Calculated properties

Calculations on the reaction [C2H3O2]* + WCl5 → Cl* + [C2H3O2]WCl4* at a full inhibitor layer of acetic acid (bound by AcOH + OH* → C2H3O2* + H2O; 5.4 per nm²), less one molecule per cell, on non-crystalline Al2O3 with 7.2 surface OH groups per square nanometer (1.11 nm² surface unit cell) with rev-vdW-DF2//r2SCAN+rVV10 (remark: not checked against measurements; from a constrained structure, not a true saddle; one patch of a glass that a learned potential made; the reference layer relaxed to a lower form; the slab has a lower form) yield a transition-state energy (relative to the separated reactants) of 0.37 eV and an activation barrier (from the adsorbed state) of 1.79 eV. With HSE06-D3(BJ)//r2SCAN+rVV10, we obtain for the reaction [C4H10O2Si]H* + RuO4 → [C4H10O2Si]ORuO2(OH)* at a full inhibitor layer of butyltrihydroxysilane (bound by Si(nBu)(OH)3 + H* → SiC4H11O2* + H2O; 2.8 per nm²) on non-crystalline SiO2 with 4.1 surface OH groups per square nanometer (1.45 nm² surface unit cell) (remark: not checked against measurements; one patch of a glass that a learned potential made; the slab has a lower form) a transition-state energy (relative to the separated reactants) of 0.73 eV, an activation barrier (from the adsorbed state) of 1.21 eV and a reaction energy (from the separated reactants to the adsorbed products) of -1.53 eV. With optB88-vdW//r2SCAN+rVV10, we obtain for the reaction [C4H10O3Si]H* + Hf(NMe2)4 → [C4H10O3Si]Hf(NMe2)3* + HNMe2 (Hf(NMe2)4 = tetrakis(dimethylamido)hafnium) at a full inhibitor layer of butyltrihydroxysilane (bound by Si(nBu)(OH)3 + NH2* → SiC4H11O3* + NH3; 3.4 per nm²), less one molecule per cell, on amorphous Si3N4 with 4.3 NH2 and 4.3 NH per nm² (1.16 nm² cell) (remark: not checked against measurements; an unconfirmed saddle; its edge-sharing tetrahedra may be unusually reactive; one patch of a glass that a learned potential made; the reference layer relaxed to a lower form; the slab has a lower form) a transition-state energy (relative to the separated reactants) of -1.49 eV and an activation barrier (from the adsorbed state) of 0.18 eV. With optB88-vdW//r2SCAN+rVV10, we obtain for the reaction [C4H9N]H* + Ru(EtCp)2 → [C4H9N]Ru(EtCp)* + EtCpH (Ru(EtCp)2 = bis(ethylcyclopentadienyl)ruthenium) at a full inhibitor layer of butylamine (bound by BuNH2 → C4H10N* + ½ H2; 2.5 per nm²) on Ru(0001) (clean surface) (1.57 nm² surface unit cell) (remark: not checked against measurements; an unconfirmed saddle) a transition-state energy (relative to the separated reactants) of 1.70 eV and an activation barrier (from the adsorbed state) of 2.73 eV. With optB88-vdW//r2SCAN+rVV10, we obtain for the reaction [C4H3N]H* + HfCl4 → [C4H3N]HfCl3* + HCl at a full inhibitor layer of pyrrole (bound by pyrrole → C4H4N* + ½ H2; 4.7 per nm²) on W(110) (clean surface) (1.48 nm² surface unit cell) (remark: not checked against measurements) a transition-state energy (relative to the separated reactants) of 0.70 eV, an activation barrier (from the adsorbed state) of 1.46 eV and a reaction energy (from the separated reactants to the separated products) of 0.63 eV. With ωB97M-V//r2SCAN+rVV10, we obtain for the reaction O-H* + Ru(EtCp)2 → O-Ru(EtCp)* + EtCpH (Ru(EtCp)2 = bis(ethylcyclopentadienyl)ruthenium) at a full inhibitor layer of ethanol (bound by EtOH + OH* → C2H5O* + H2O; 5.9 per nm²), less one molecule per cell, on non-crystalline HfO2 with 6.7 surface OH groups per square nanometer (1.19 nm² surface unit cell) (remark: not checked against measurements; an unconfirmed saddle; one patch of a glass that a learned potential made) a transition-state energy (relative to the separated reactants) of 1.91 eV, an activation barrier (from the adsorbed state) of 2.95 eV and a shift of the transition-state energy by the inhibitor (inhibited less uninhibited surface, each at its best site) of 1.00 eV.